DFT results

Within r2SCAN meta-GGA, YGaCO in C2/m is found to have a direction-averaged hole mass mh (harmonic mean) of 0.290 m_0.
Within r2SCAN meta-GGA, vanadium substituting for As (6-fold site) in alpha-diarsenic tritelluride in C2/m (1 in 12) is found to have a net spin magnetisation per cell of 2 μ_B and a max. atomic spin moment ms of 2.083 μ_B.
Within r²SCAN+SOC, a (10-10)-oriented surface of Sr-Rh-Ga compound Sr6RhGa2 in P-62m (15.3 Å film) (remark: doubtful: it includes the strain energy of another functional's geometry) is found to have a γ_surf of 0.51 J/m².
Neutral V_{Pb} (site 1 of 4) in Pb4Sn3S6Se in Cm (42-atom cell, from the pure elements) was studied in rev-vdW-DF2 (remark: doubtful: it includes the strain energy of another functional's geometry), where its formation energy equals 1.57 eV.